Simulation summary

* BN (space group F-43m), interstitial B, charge 0, spin 1/2, about C2v symmetry, nucleus: B with 4 N at 1.43 to 1.60 Å, 1.43 Å from the atom with the most spin, mean of 2 alike: r2SCAN on HSE06 geometries (remark: in a test radical the isotropic part was over 25% off the all-electron value) isotropic ¹¹B hyperfine coupling constant -15.4 MHz, b(¹¹B) (A∥ = a + 2b) 2.28 MHz